Task: estimate the r2SCAN+rVV10 result for a 2-atom Fe cluster on hydroxylated monoclinic HfO2(-111), with 2.3 terminal OH and 2.3 bridging OH per nm² (lowest flat-lying form).
Answer: shortest Fe-Fe bond length in the cluster 2.20 Å, nearest-neighbor distance to a surface O atom 2.00 Å, cluster net charge from Bader analysis 0.44 e, cluster net spin magnetic moment from Hirshfeld analysis 6.2 Bohr magnetons and energy to detach the cluster from the support with its shape held frozen (positive if bound) 3.26 eV

Q: What does r2SCAN+rVV10 give for an adsorbed iron cluster of 6 atoms on clean TiC(100) (minimum-energy surface-parallel geometry) (remark: its magnetic state differs between methods)?
A: The shortest Fe-Fe bond length in the cluster is 2.31 Å, the nearest-neighbor distance to a surface C atom is 1.88 Å, the cluster net charge from Bader analysis is 1.03 e, the cluster net spin magnetic moment from Hirshfeld analysis is 17.8 Bohr magnetons and the energy to detach the cluster from the support with its shape held frozen (positive if bound) is 12.68 eV.

Task: estimate the r2SCAN+rVV10 result for a 6-atom Fe cluster on α-cristobalite SiO2(101) with 4.9 single silanols per nm² (lowest heaped or upright form) (remark: may include a change of the surface itself).
Answer: shortest Fe-Fe bond length in the cluster 2.29 Å, nearest-neighbor distance to a surface O atom 2.13 Å, cluster net charge from Bader analysis 0.17 e, cluster net spin magnetic moment from Hirshfeld analysis 19.9 Bohr magnetons and energy to detach the cluster from the support with its shape held frozen (positive if bound) 1.53 eV

Q: What does r2SCAN+rVV10 give for Fe_3 on clean rutile TiO$_2$(110) (lowest-energy 3D or upright configuration) (remark: depends on the slab's thickness)?
A: The shortest Fe-Fe bond length in the cluster is 2.28 Å, the nearest-neighbor distance to a surface O atom is 1.99 Å, the cluster net charge from Bader analysis is 1.31 e, the cluster net spin magnetic moment from Hirshfeld analysis is 9.4 Bohr magnetons and the energy to detach the cluster from the support with its shape held frozen (positive if bound) is 4.77 eV.